r2SCAN+rVV10 gives the (10-12) surface of Cd2MnTe3 [P3m1] a surface energy σ of 0.45 J m-2.

r²SCAN predicts that TaSc3N4 (010) [Cmmm] has a surface energy σ of 1.54 J m-2.

r2SCAN+rVV10 gives C13H7NF4 (101) [P-1] a surface energy σ of 0.11 J m-2.

r2SCAN+rVV10 gives fluorite-type strontium chloride (331) [Fm-3m] a surface energy σ of 0.38 J m-2.

r²SCAN predicts that AlSiCN (01-13) [P3m1] (remark: may be polar) has a surface energy σ of 3.05 J m-2.

r²SCAN gives GaZnCo (001) [Pmmm] a surface energy σ of 1.35 J m-2.

r²SCAN gives AlGaAg2Se4 (121) [I-4] a surface energy σ of 0.49 J m-2.

r²SCAN gives the (121) surface of La8Ge5Se [I-4] a surface energy σ of 0.93 J m-2.

r2SCAN+rVV10 gives TeBr (40-1) [C2/m] a surface energy σ of 0.17 J m-2.

r²SCAN predicts that Ti8O13 (11-23) [R-3] has a surface energy σ of 0.80 J m-2.

r²SCAN predicts that CoSc3C4 (110) [Immm] has a surface energy σ of 1.88 J m-2.

r²SCAN gives the (114) surface of Mg2HgZnS4 [I-42m] a surface energy σ of 0.62 J m-2.

r²SCAN gives GaPt5Mn2 (001) [Pbam] a surface energy σ of 1.92 J m-2.

r²SCAN gives Ga3Fe2Mn4 (001) [I4/mmm] a surface energy σ of 1.50 J m-2.

r²SCAN gives the (102) surface of AgZn2GaSe4 [I-42m] a surface energy σ of 0.39 J m-2.

r²SCAN gives Li2B12H12 (210) [Fm-3] (remark: perhaps lowered by a distortion) a surface energy σ of 0.08 J m-2.

r²SCAN predicts that Sn6Rh4Mn (001) [I-42m] has a surface energy σ of 1.22 J m-2.

r²SCAN predicts that CoFe8 (001) [I4/mmm] has a surface energy σ of 2.52 J m-2.

r²SCAN gives Ti8C3N2 (110) [C2/m] a surface energy σ of 2.54 J m-2.

GGA-PBEsol predicts that Ni9Cr2Ti (112) [P4/mmm] has a surface energy σ of 2.64 J m-2.

r²SCAN gives the (311) surface of MnCu7 [Fm-3m] a surface energy σ of 1.75 J m-2.

r2SCAN+rVV10 predicts that RaSbO2Cl (021) [Cmcm] has a surface energy σ of 0.65 J m-2.

r²SCAN predicts that chalcopyrite SnBeAs2 (114) (remark: may be polar) has a surface energy σ of 0.92 J m-2.

r²SCAN gives In7K2 (0001) [P-3m1] a surface energy σ of 0.37 J m-2.